O_i near the a-SiO₂/a-InGaZnO₄ interface, a-InGaZnO₄, 4.7 Å from interface 1, neighbours 1 Ga + 1 In + 1 O at q = +2, 2 Ga + 2 In at q = -2 | TASK (remark: one site in one model; a metastable level in HSE06; includes a wider rearrangement of the stack; the defect moves or rebonds away from this site; not converged with the cell's size; the same calculation in HSE06 missed its lab check) | thermodynamic transition level ε(0/-1) relative to the valence band maximum of amorphous InGaZnO₄: 1.38 eV